Calculated properties

Crystal  Symmetry  System  Method  Remark  Result
N on Si's site near the interface of pseudomorphic Si0.75Ge0.25 on Si(001)  -  3.7 Å into the Si from interface 1, at a site bonded to 4 Si, Fermi level at the VBM of Si0.75Ge0.25, against N2 molecules and Si  HISS  one site in one model; not checked against measurements  formation energy (q = +1) 1.66 eV; formation energy (q = 0) 1.85 eV; formation energy (q = -1) 2.76 eV
h-BN  P63/mmc  Si on B's site next to a vacancy of N, at the measured lattice, charge -1, spin 1/2, about C2 symmetry, nucleus: Si with 2 N at 1.85 to 1.86 Å and 2 B at 1.96 to 1.97 Å, part of the defect and with the most spin  PBEsol on HSE06 geometries  -  Voronoi spin population of the atom 0.323 electrons
m-HfO2  -  silicon-copper pair (Si(Hf)–Cu(i)), charge +2, spin 1/2, about C1 symmetry, nucleus: Cu with 5 O at 1.91 to 2.24 Å, 1 Si at 2.52 Å and 1 Hf at 2.74 Å, part of the defect and with the most spin  HSE  not checked against measurements  CQ(⁶³Cu) 64.6 MHz; nuclear quadrupole coupling asymmetry η 0.16
substitutional Bi on the Ta site in amorphous Ni50Ta50  -  averaged over sites  r²SCAN  not checked against measurements; a learned potential made the glass; some hops end in hardly any well; only 2 sites gave a value; sites were chosen for an easy hop of the host's atom  Em (hop into adjacent Ta vacancy) 0.21 eV
non-crystalline In-Ga oxide of metal composition In:Ga = 2:1  -  Ga atom (bonded to 4 O; 2.93 Å from the defect) at an O vacancy holding two H (charge 0; as two H on metals; the missing O was bonded to 4 In; nearest metals In at 2.2 Å, In at 2.2 Å, In at 2.3 Å, In at 2.4 Å and Ga at 3.7 Å)  HSE06 on r2SCAN geometries  such values missed their lab check; a learned potential made the glass  gallium-71 quadrupolar coupling C_Q 21.8 MHz
(101) face of α-cristobalite (SiO2) bearing 4.9 single silanols (≡Si–OH) per square nanometre  -  reaction O-SiI3* + H2O → O-SiI2(OH)* + HI (co-reactant's ligand exchange; following O-H* + SiI4 → O-SiI3* + HI; the grafted Si is bonded to one O of the surface), in-plane supercell area of 1.63 nm²  HSE06-D3(BJ)//r2SCAN+rVV10 with a CCSD(T) cluster correction  r2SCAN+rVV10 missed its lab check on barriers  forward barrier from the adsorbed state 1.05 eV; TS energy relative to isolated reactants 0.34 eV; E(TS) − E(adsorbed products) 1.25 eV
third intermediate in the aqueous cleavage of the Si-N bond of Si(NH2)2(OH)-N(SiH3)2 (a cluster model of silicon nitride) by HF2⁻ with NH4⁺  -  3 further explicit waters, etchant at 1 mol/L, its parts already together, associative path; at this point: adduct  B3LYP-D4/C-PCM  -  Si(central)–N(leaving) bond length 1.816 angstrom
Ge(111):H with one H per top Ge  -  etch step (*Ge)GeCl3 + Cl(g) → *Ge• + GeCl4(g) (Cl• breaking the last Ge-Ge back bond; once the site has reacted with 2 HCl), surface area of 1.25 nm² per cell  rev-vdW-DF2//r2SCAN+rVV10  not checked against measurements; without the halogen atom's spin-orbit coupling  pre-reaction adsorption energy, negative for a bound state -0.45 eV
TiC  Fm-3m  Ir migration by the vacancy mechanism, on Ti's site, paired with a vacancy of Ti  PBEsol on r2SCAN geometries  not checked against measurements; activation energies built on it missed their lab check  migration barrier in all three dimensions 7.09 eV; energy of the highest solute–vacancy exchange transition state above the lowest-energy solute–vacancy pair 7.09 eV
2H-MoS2  -  sulfur-site nitrogen, overall spin moment 1 μB when the defect charge is 0, 0 μB when it is -1  DD-r2SCAN  such values missed their lab check  vertical emission energy for radiative electron capture at charge state 0 1.08 eV; vertical electron photoionization energy of the defect in charge state -1 1.13 eV; vertical optical emission energy, defect to valence band, charge -1 before capture 0.24 eV; Franck-Condon photoionization energy for hole release from charge 0 0.28 eV
pristine Si(100) in the p(2×2) buckled-dimer reconstruction after an uptake of 3.4 HCl nm⁻²  -  recoil ejection of H from the surface, outward normal impulse on the hydrogen atom, bound to 1 surface silicon atom and recessed 0.52 Å from the highest atom, 1.18 nm² simulation cell at 0 K  r2SCAN molecular dynamics  this method missed its lab check on differences between elements' cohesive energies; from the kinematics of one elastic head-on hit from behind, so not a sputtering threshold  minimum incident He ion energy to reach the recoil threshold 5.64 eV; minimum incident Ne ion energy to reach the recoil threshold 20.0 eV; minimum incident Ar ion energy to reach the recoil threshold 37.8 eV; minimum incident Kr ion energy to reach the recoil threshold 77.2 eV; minimum incident Xe ion energy to reach the recoil threshold 120 eV; electron energy Ee required to produce the threshold recoil in a head-on elastic collision 1.66 keV
Ni  Fm-3m  free-standing [110] nanowire (d = 0.46 nm), 4 atoms per unit cell  r2SCAN on rescaled PBEsol geometries  -  max. site magnetic moment 0.88 Bohr magnetons; minimum local magnetic moment (negative if antiparallel to the largest) 0.85 Bohr magnetons; sum of local magnetic moments per 4-atom cell 3.46 Bohr magnetons
Ni impurity in the coherent twin boundary (Σ3 [1-10](111) symmetric tilt) of FCC Rh  -  substituted for Rh, areal solute concentration 5.33 atoms/nm²  GGA-PBEsol  the functionals differ on the solute's moment  Ni solute magnetic moment 0.00 Bohr magnetons
one Si atom on free-standing graphene with a divacancy rebuilt as three pentagons and three heptagons  -  -  r2SCAN+rVV10  bonds of the sheet break open  ZPVE correction to the penetration barrier from the adsorption site 0.00 eV
amorphous indium gallium zinc oxide with an atomic ratio of In:Ga:Zn = 2:1:3  -  In atom (bonded to 4 O; to 5 O without the defect; 3.06 Å from the defect) at an O vacancy holding two H (charge +2; as one H on metal and a hydroxyl; the missing O was bonded to 4 In; nearest metals In at 2.2 Å, In at 2.2 Å, In at 2.5 Å, Zn at 3.0 Å and In at 3.1 Å)  HSE06 on r2SCAN geometries  such values missed their lab check, which had only other elements; a learned potential made the glass; includes a lasting rearrangement of the glass  ¹¹⁵In C_Q 366 MHz
β-Si3N4(0001) with NH2 and NH coverages of 6.0 and 6.0 nm⁻²  -  band of the symmetric N-H stretch of hydrogen-bonded NH2 bonded to Hf and Si (one mode per cell) at the reacting site before the step N-H* + N-HfCl3* → (N)2HfCl2* + HCl (earlier: HfCl4 binds at N-H and loses Cl as HCl), in-plane cell area of 1.5 nm²  GGA-PBEsol  not checked against measurements  IR band intensity per simulation cell (electric field along the surface normal) 0.2 km/mol
GaP  -  gallium-site zirconium, overall spin moment 0 μB when the defect charge is +1, 1 μB when it is 0  r2SCAN + one-dimensional multiphonon theory with HSE06 coupling  from an extrapolated curve; other routes probably dominate; such values missed their lab check badly, and real capture can be far faster  direct multiphonon electron capture cross-section at 300 K, charge state +1 1.9e-24 cm²
ZnEt2 adsorbed on Cu(100), with half a layer of Cl in fourfold hollows (c(2×2))  -  non-dissociative adsorption, θ = 0.99 nm⁻²  r2SCAN+rVV10  -  shortest nonbonded distance from Zn of the adsorbed species to Cl of the substrate surface 3.28 angstrom
reaction Hf(cyclo[CCHCHCHCH])(Cp)* → Hf(cyclo[CCHCHCHCH])* + (Cp)* on Hf/N-terminated HfN(100)  -  -  harmonic transition-state theory on r2SCAN+rVV10//rev-vdW-DF2  the same calculation in rev-vdW-DF2 missed its lab check on barriers; DFT didn't follow the whole path  log10 of the forward rate coefficient in s⁻¹ at 200 °C -0.2; log10 of the forward rate coefficient in s⁻¹ at 300 °C 2.1; log10 of the forward rate coefficient in s⁻¹ at 400 °C 3.7
antiferrodistortive TiSrO3  -  lanthanum-vacancy pair (La(Sr)–V(O)), charge +3, on the O site with 2 Ti at 1.96 Å and 4 Sr at 2.67 to 2.85 Å, atom: Ti with 5 O at 1.78 to 1.95 Å, 2.1 Å from the defect  r²SCAN  -  ground-state Bader charge of Ti 2.21 e; Ti Bader charge variation ΔQ with respect to the perfect lattice -0.08 e
monoclinic Ga2O3  -  gallium-site cadmium, charge 0, spin 1/2, on the Ga site with 6 O at a mean 2.00 Å, about C1 symmetry, nucleus: Cd with 6 O at 2.11 to 2.26 Å, part of the defect, 2.17 Å from the atom with the most spin  HSE  the isotropic part lacks core polarization  smallest-magnitude principal value of the ¹¹¹Cd hyperfine tensor 323 MHz; intermediate-magnitude principal value of the ¹¹¹Cd hyperfine tensor 481 MHz; largest-magnitude principal value of the ¹¹¹Cd hyperfine tensor 500 MHz
non-crystalline Ga-Zn oxide of metal composition Ga:Zn = 1:2  -  O atom (bonded to 1 Ga and 3 Zn; 3.74 Å from the defect) at interstitial H (charge -1; as H on metal; nearest metals Zn at 1.6 Å, Zn at 1.8 Å, Ga at 3.2 Å, Ga at 3.4 Å and Zn at 3.5 Å)  r²SCAN  such values missed their lab check; a learned potential made the glass; usually not the lowest form at this charge; includes a lasting rearrangement of the glass  nuclear quadrupole coupling constant C_Q of ¹⁷O -1.91 MHz; asymmetry parameter of the nuclear quadrupole interaction 0.25
NH2O⁻ attack on a GeH(SiH3)2-SiH3 cluster representing SiGe with Ge–Si bond rupture in aqueous medium  -  microsolvated by 3 additional H2O, c(etchant) = 1 mol/L, direct path without an adduct  ωB97M-V/C-PCM//B3LYP-D4  this method missed its lab check; the change with temperature is unreliable; ωB97M-V's barriers for Ge and SiGe are far above those from measured etch rates  base-10 logarithm of the per-bond Eyring rate in s⁻¹ at 80 °C and an etchant concentration of 1 mol L⁻¹ -6.9
non-crystalline Ga-Zn oxide of metal composition Ga:Zn = 1:1  -  Zn atom (neighbours O at 1.94, 1.96, 1.96 and 1.96 Å; nearest metal Ga at 3.11 Å; 3.59 Å from the defect) at an O vacancy (charge +2; the missing O was bonded to 2 Ga and 1 Zn; nearest metals Ga at 2.0 Å, Ga at 2.1 Å, Zn at 2.1 Å, Ga at 2.2 Å and Ga at 3.2 Å)  r²SCAN  not checked against measurements; a learned potential made the glass; includes a lasting rearrangement of the glass; without the cell's charged background, about 0.2 eV higher per unit of positive charge; with the core hole its sign may differ  Zn 1s XPS binding energy shift (initial-state approximation) referenced to the mean of all Zn sites in the defect-free film -0.69 eV; initial-state Zn 1s core-level binding energy shift relative to the same atom in the defect-free structure -0.59 eV